r2SCAN predicts that H_i in amorphous InGaZnO4 with a low mass density of 5.53 g/cm³ (168-atom supercell, sample 7) (remark: a learned potential made the glass; the activation energy is too high, to judge by measurements) has a macroscopic migration barrier, highest saddle on the easiest long-range path minus deepest-site energy, q = +1 of 1.24 eV.